First-principles data

With DFT-r2SCAN, we obtain for AuScO2 (No. 166) a hole effective mass in the ab plane of 0.36 m₀ and a mh* along c of 1.7 m₀.
Calculations on Sc3TiO6 (P-1) with r2SCAN+U yield a mh* (3° from c) of 3.9 m₀ and a hole effective mass mh* at 4° from the (100) normal of 14 m₀.
Calculations on Rb4TlY3O8 (R-3m) with DFT-r2SCAN yield a hole effective mass in the ab plane of 1.5 m₀ and a mh* along c of 2.5 m₀.
With DFT-r2SCAN, we obtain for K2EuF6 (No. 71) an effective hole mass parallel to a of 3.5 m₀.
With r2SCAN+U+rVV10, we obtain for Ti2IBrCl2 (No. 31) a hole effective mass along the b axis of 6.2 m₀ and an effective hole mass parallel to a of 9.2 m₀.
With r2SCAN+rVV10, we obtain for GaNpSn2Br8 (P2/m) an effective hole mass mh parallel to [101] of 3.0 m₀.
With DFT-r2SCAN, we obtain for YCuZnAs2 (No. 156) a hole effective mass in the ab plane of 0.16 m₀ and a mh* along c of 0.48 m₀.
With DFT-r2SCAN, we obtain for Rb3Li2GaMo4O16 (No. 122) a hole effective mass in the ab plane of 35 m₀.
With r2SCAN+rVV10, we obtain for IrAsS4 (C2/m) a hole effective mass along the b axis of 0.43 m₀, an effective mass of holes in a direction inclined at 27° to [101] of 1.0 m₀ and an effective mass of holes in a direction inclined at 15° to [10−1] of 8.7 m₀.
Calculations on CeTcH4 (No. 40) with DFT-r2SCAN yield a mh* along c of 12 m₀ and a hole effective mass along the b axis of 48 m₀.
Calculations on Sr2IBr3 (No. 166) with r2SCAN+rVV10 yield a hole effective mass in the ab plane of 1.8 m₀ and a mh* along c of 0.71 m₀.
With DFT-r2SCAN, we obtain for Er(IO3)3 (No. 14) an effective mass of holes in a direction inclined at 13° to [10−1] of 6.5 m₀, an effective mass of holes in a direction inclined at 24° to [101] of 12 m₀ and a hole effective mass along the b axis of 13 m₀.
With DFT-r2SCAN, we obtain for Mg3ZnO4 (No. 8) a hole effective mass along the b axis of 1.6 m₀, a hole effective mass mh* at 11° from the (100) normal of 3.1 m₀ and a mh* (11° from c) of 7.4 m₀.
Calculations on NaLi2AlH6 (No. 146) with DFT-r2SCAN yield a hole effective mass in the ab plane of 4.2 m₀ and a mh* along c of 1.6 m₀.
Calculations on Rb2AuH3 (No. 15) with DFT-r2SCAN yield a hole effective mass along the b axis of 1.4 m₀, a hole effective mass mh* at 13° from the (100) normal of 2.9 m₀ and a mh* (13° from c) of 7.3 m₀.
With DFT-r2SCAN, we obtain for K3Ti2TaO8 (No. 164) a hole effective mass in the ab plane of 2.4 m₀ and a mh* along c of 2.6 m₀.
Calculations on C24H38Si2 (P-1) with r2SCAN+rVV10 yield an effective mass of holes in a direction inclined at 10° to [011] of 25 m₀.
With DFT-r2SCAN, we obtain for NaSeO2Cl (No. 11) a hole effective mass along the b axis of 2.2 m₀, a m* of holes at 5° from the normal to (001) of 5.2 m₀ and an effective mass of holes at 5° to the a-axis of 10 m₀.
Calculations on C3H8CaNO7P (No. 4) with r2SCAN+rVV10 yield a m* of holes at 9° from the normal to (001) of 4.1 m₀ and an effective mass of holes at 9° to the a-axis of 16 m₀.
Calculations on Y2MnCrO6 (No. 14) with r2SCAN+U yield a hole effective mass along the b axis of 1.7 m₀ and an effective hole mass parallel to a of 2.2 m₀.
Calculations on Rb2Tl3Br5 (C2/m) with r2SCAN+rVV10 yield an effective mass of holes in a direction inclined at 22° to [101] of 1.3 m₀, an effective mass of holes in a direction inclined at 2° to [10−1] of 2.7 m₀ and a hole effective mass along the b axis of 3.4 m₀.
With r2SCAN+rVV10, we obtain for LaPrBr5 (P21/m) a hole effective mass along the b axis of 5.5 m₀ and an effective hole mass mh parallel to [101] of 14 m₀.
With DFT-r2SCAN, we obtain for RbNaHfF6 (P-31c) a hole effective mass in the ab plane of 43 m₀ and a mh* along c of 30 m₀.
Calculations on K2SrZn2O4 (No. 12) with DFT-r2SCAN yield a hole effective mass along the b axis of 4.5 m₀, an effective mass of holes at 14° to the a-axis of 5.8 m₀ and a m* of holes at 14° from the normal to (001) of 12 m₀.
Calculations on C8H14Cl4CuN4S2 (P-1) with r2SCAN+rVV10 yield an effective mass of holes in a direction inclined at 4° to [011] of 10 m₀, an effective mass of holes in a direction inclined at 22° to [1−10] of 18 m₀ and an effective mass of holes in a direction inclined at 5° to [110] of 38 m₀.
With r2SCAN+rVV10, we obtain for RbLiPbCl4 (No. 11) a hole effective mass along the b axis of 1.9 m₀, an effective mass of holes in a direction inclined at 9° to [101] of 2.5 m₀ and an effective mass of holes in a direction inclined at 8° to [10−1] of 8.1 m₀.
With DFT-r2SCAN, we obtain for Ga2Al2GeO8 (No. 12) a m* of holes at 9° from the normal to (001) of 3.6 m₀, a hole effective mass along the b axis of 4.8 m₀ and an effective mass of holes at 9° to the a-axis of 22 m₀.
Calculations on Sr2PbS3 (No. 71) with r2SCAN+rVV10 yield a hole effective mass along the b axis of 0.19 m₀, a mh* along c of 2.8 m₀ and an effective hole mass parallel to a of 6.4 m₀.
With DFT-r2SCAN, we obtain for LiMgInO3 (No. 44) a hole effective mass along the b axis of 1.2 m₀, an effective hole mass parallel to a of 1.9 m₀ and a mh* along c of 4.2 m₀.
Calculations on CsTlZnBr4 (No. 11) with r2SCAN+rVV10 yield a hole effective mass mh* at 5° from the (100) normal of 0.75 m₀, a mh* (5° from c) of 1.4 m₀ and a hole effective mass along the b axis of 3.9 m₀.
Calculations on LiZr(CO3)(PO4) (P21) with DFT-r2SCAN yield a hole effective mass along the b axis of 12 m₀ and an effective hole mass parallel to a of 15 m₀.
With r2SCAN+rVV10, we obtain for SrAu2SiSe4 (No. 23) a mh* along c of 0.27 m₀, a hole effective mass along the b axis of 0.44 m₀ and an effective hole mass parallel to a of 1.9 m₀.